| compound | symmetry | case | method | remark | result |
|---|---|---|---|---|---|
| [WO3F(OH)]²⁻ dianion in the aqueous phase | - | distorted trigonal bipyramidal, singlet | ωB97M-V/SMD//B3LYP-D4 with no outer waters | - | intrinsic atomic orbital (IAO) charge of the W atom 2.05 e; F ligand charge (IAO) -0.73 e; average IAO charge per oxo ligand -0.92 e; IAO charge on the hydroxide ligand -0.55 e; most positive H atomic charge (IAO) 0.384 e |
| α-cristobalite SiO2(101) surface with 2.4 OSi(CH3)3 and 2.4 OH groups per nm² | - | F atom (in C4F6; bonded to C; F-C 1.38 Å; one of 3 alike) of reacted hexafluorobutadiene (turned into C5H3F6 (with CH3 from the slab, on Si)), at a coverage of 0.61/nm² | r²SCAN ΔSCF on r²SCAN+rVV10 geometries | its lab check passed, but had no case like this; one of several forms of this termination; other products may be lower | F 1s core ionization energy (relative to the vacuum level of the surface with no adsorbate, calibrated using one experimental peak) 691.68 eV |
| amorphous In-Ga-Zn-O (In:Ga:Zn = 3:1:2) | - | O atom (bonded to 2 In and 2 Zn; 3.60 Å from the defect) at an O vacancy (charge +2; the missing O was bonded to 4 In; nearest metals In at 2.0 Å, In at 2.3 Å, In at 2.4 Å, In at 2.4 Å and Ga at 3.3 Å) | HSE06 on r²SCAN geometries | such values missed their lab check; a learned potential made the glass; includes a lasting rearrangement of the glass | ¹⁷O C_Q 2.38 MHz |
| Ta | Im-3m | in shear on (110) along [1-10], other stresses relaxed | r2SCAN | - | ε⊥ (normal to the slip plane) at shear strain γ = 1.4% 0.0 %; ε⊥ (normal to the slip plane) at shear strain γ = 3.5% 0.0 %; ε⊥ (normal to the slip plane) at shear strain γ = 7% 0.1 %; ε⊥ (normal to the slip plane) at shear strain γ = 8.8% 0.1 %; ε⊥ (normal to the slip plane) at shear strain γ = 9.6% 0.1 %; ε⊥ (normal to the slip plane) at shear strain γ = 10.5% 0.0 % |
| a-InGaZnO4 obtained at a quenching rate of 3 K ps⁻¹ | - | Zn atom (bonded to 4 O; 3.90 Å from the defect) at an O vacancy (charge 0; the missing O was bonded to 1 In, 1 Ga and 2 Zn; nearest metals In at 1.5 Å, Ga at 1.8 Å, Zn at 2.2 Å, Zn at 2.7 Å and Ga at 3.5 Å) | r2SCAN | such values missed their lab check; a learned potential made the glass; includes a lasting rearrangement of the glass | ⁶⁷Zn quadrupole coupling constant (C_Q) 21.4 MHz; EFG asymmetry parameter η 0.86 |
| gas-phase reaction CHF3 → CF2 + HF | - | - | r²SCAN-D4//PBE0-D3(BJ) | the same calculation in ωB97M-V missed its lab check on main-group barriers | ΔH‡ at 298 K for one step 277.9 kJ mol⁻¹ |
| a-Al2O3 with an OH site density of 7.2 sites/nm² | - | bis(ethylbenzene)molybdenum adsorbed on a full inhibitor layer of (dimethylamino)trimethylsilane (bound by SiMe3(NMe2) + H* → SiC3H9* + C2H7N; 2.7 per nm²), in-plane cell area 1.11 nm², pressure of the gas 10 Pa | transition-state theory on HSE06-D3(BJ)//r²SCAN+rVV10 | not checked against measurements; crowded by its periodic images; one patch of a glass that a learned potential made; the slab has a lower form; with estimated vibrations | log10(equilibrium coverage) of the molecularly adsorbed species at 250 °C, as a fraction of sites and with reactions neglected -6.6 |
| gaseous ScS⁺ | - | cation of: scandium monosulfide | ωB97M-V//ωB97X-D3(BJ) | - | ground-state spin multiplicity (2S + 1) 1 |
| regular Si-Si bond with added NH near the interface of nitrided SiO2 on Si(001) | - | 1.2 angstroms inside the silicon from interface 1 | HISS | one site in one model; shallow levels aren't counted; a lower structure may be missing | defect charge stable across the Si bandgap 0.00 e |
| gaseous SnCl4(SMe2)⁻ | - | doublet, anion of: tetrachloro(dimethyl sulfide)tin | ωB97X-D3(BJ) | - | shortest Sn–Cl bond length (central atom to ligand) 2.402 Å; maximum Sn–Cl distance (central atom to ligand) 2.516 Å; Sn–S distance 3.015 Å; smallest angle between two Sn–Cl bonds at the same Sn atom 97 °; max. bond angle Cl-Sn-Cl 154 °; smallest angle between Sn–Cl and Sn–S bonds at the same Sn atom 81 ° |
| otherwise hydrogen-terminated Si(001) 2x1 surface | - | reaction NH3(g) → NH2* + H* (dissociative adsorption) at the two atoms of one dimer (bare Si and bare Si), in-plane supercell area 2.36 nm² | RPBE//r²SCAN+rVV10 | r2SCAN+rVV10 missed its lab check on barriers | activation energy with respect to the adsorbed reactant 0.79 eV; TS energy vs. separated reactants -0.13 eV; backward reaction barrier 1.72 eV |
| water attack on the SiN_x model cluster Si(OH)3-NH2 in the aqueous phase with rupture of the Si–N bond | - | pure water, 3 explicit water molecules added, via the associative pathway | LC-ωPBE-D3(BJ)/SMD//B3LYP-D4 | this method missed its lab check; ωB97M-V's Si-N barriers are far below those from measured etch rates | Gibbs free energy of activation ΔG‡ at 25 °C for the greatest climb from the reactants or any previously reached minimum 52.7 kJ mol⁻¹; log10 of the pseudo-first-order Eyring rate constant per bond in s⁻¹ at 25 °C in pure water 3.6 |
| nitrogen incorporated in place of oxygen in an amorphous oxide of In, Ga and Zn in the atomic ratio 10:1:1 | - | charge +1, as N bonded to an O, with O bonded to Zn at 2.00 Å, In at 2.40 Å, and N bonded to In at 2.12 Å, Zn at 2.12 Å, In at 2.17 Å | r2SCAN | a learned potential made the glass | r(O–N) 1.515 Å; wavenumber of the highest harmonic normal mode of the defect in a frozen host 741 1/cm; Bader charge of that O -0.86 e; Bader charge of that N -0.84 e |
| one Ir atom on free-standing monolayer 1T-TiS2 with one S vacancy in the upper face | - | - | rev-vdW-DF2 on r²SCAN+rVV10 geometries | not checked against measurements; assumes that the spin changes freely | through-sheet diffusion barrier from above, starting at the landing site 1.00 eV; Ea for penetration of the sheet from below, from the landing site 1.61 eV |
| zinc-blende SiGe | F-43m, No. 216 | vacancy on the germanium sublattice (VGe), an ordered alloy, charge -3, spin 1/2, about C2v symmetry, nucleus: Si with 4 Ge at 2.40 to 2.43 Å, 4.32 Å from the atom with the most spin, mean of 4 alike | HSE06 | a lower, rearranged state exists; the state is in doubt | net spin within the atom's Voronoi cell 0.017 electrons; integrated s spin density inside the atomic PAW sphere 0.002 electrons; atomic p spin population ρp (PAW sphere) 0.006 electrons |
| NH2⁻ formation via the gas-phase ion-pair process Ga(NH2) + e → NH2⁻ + Ga⁺ + e | - | - | PBE0-D3(BJ)//ωB97X-D3(BJ) | not checked against measurements | thermodynamic threshold energy at 0 K 9.07 eV |
| terminal O atom attached to only one Hf near the a-HfO2/monolayer MoS2 heterointerface | - | z = 2.0 Å into amorphous HfO2, with z = 0 at interface 1 | r²SCAN+rVV10 | one site in one model; the same calculation in HSE06 missed its lab check | (+1/-1) charge transition level above the VBM of monolayer MoS2 0.42 eV |
| PbZrO3 (lead zirconium oxide) | Pbam, No. 55 | barium atom occupying a zirconium lattice site (BaZr) | HSE06 | this charge state isn't settled | minimum Ba–O interatomic distance in charge state -2 2.41 Å; Ba dopant offset from the lattice site at q = -2 0.37 Å |
| F⁺ fragment ion production via e⁻ + BF2Br → BFBr + F⁺ + 2e⁻ in the gas phase | - | - | PBE0-D3(BJ)//ωB97X-D3(BJ) | not checked against measurements | thermodynamic threshold energy at 0 K 24.42 eV |
| diamond(100) slab with H surface coverage of 15.8 atoms per square nanometre, built from the bare (2×1) surface with symmetric dimers | - | reaction 1/2 H2(g) → H(surface), 1.01 nm² slab cell | HSE06//r²SCAN+rVV10 | r2SCAN+rVV10 missed its lab check on metals; r2SCAN+rVV10's magnetism here may be an artefact | coverage-averaged reaction energy, 0 → this coverage -2.04 eV; average ΔE of reaction over the coverage range from 11.9 per nm² to the present coverage -1.96 eV |
| amorphous In-Ga-Zn oxide (In:Ga:Zn = 5:1:3) | - | In atom (bonded to 5 O; 3.86 Å from the defect) at an O vacancy holding two H (charge +2; as one H on metal and a hydroxyl; the missing O was bonded to 3 In and 1 Zn; nearest metals In at 2.0 Å, In at 2.5 Å, In at 2.6 Å, Zn at 2.6 Å and In at 3.6 Å) | r2SCAN | not checked against measurements; a learned potential made the glass; without the cell's charged background, about 0.2 eV higher per unit of positive charge; with the core hole its sign may differ | initial-state In 1s core-level binding energy shift relative to the In average in the defect-free film 0.63 eV; In 1s binding energy shift without final-state effects, relative to the same atom in the absence of the defect 0.09 eV |
| Ca/Ti co-substituted wurtzite GaN with cation-site fractions of 4.17% Ca and 4.17% Ti | - | stress-free, one Ga44Ca2Ti2N48 SQS, homogeneous ferroelectric reversal along the path through the layered-hexagonal nonpolar reference | r2SCAN | not checked against measurements | barrier height for polarization switching 428.8 meV per formula unit; energy offset of the reversed-polarization state from the starting state, without dopant migration 2.6 meV per formula unit; switched charge density along c divided by two (Ps) 130.7 μC cm⁻² |
| Hf–O hydrolysis (cluster: Hf(OH)2F-OHf(OH)3, model for: HfO2, reagent and solvent: water) | - | neat H₂O, hydrolytic route, 3 added explicit H₂O | ωB97M-V/C-PCM//B3LYP-D4 | this method missed its lab check; the metal has fewer neighbors than in many solids, so may react far more easily than its film; the metal may hold too few waters; ωB97M-V's barriers on metals are below measured ones; forms with a further bridge, which can be much lower, were left out | Gibbs free energy of activation ΔG‡ at 25 °C for the greatest climb from the reactants or any previously reached minimum 69.3 kJ mol⁻¹; log10 of the pseudo-first-order Eyring rate constant per bond in s⁻¹ at 25 °C in pure water 0.7 |
| GaAs | F-43m | Mn on Ga's site at the Ga core of the 30° Shockley partial, Burgers vector 1/6⟨112⟩, line along ⟨110⟩, glide plane (111), core structure: glide set, with its core atoms paired along the line, one defect per 16.0 Å of line | r2SCAN | this method missed its lab check in Si; includes the potential of a charged line, which depends on the cell | segregation energy to the dislocation with EF at VBM + 0.18 eV, sign chosen so that positive means attraction 0.64 eV; segregation energy to the dislocation with EF at VBM + 0.88 eV, sign chosen so that positive means attraction 0.17 eV |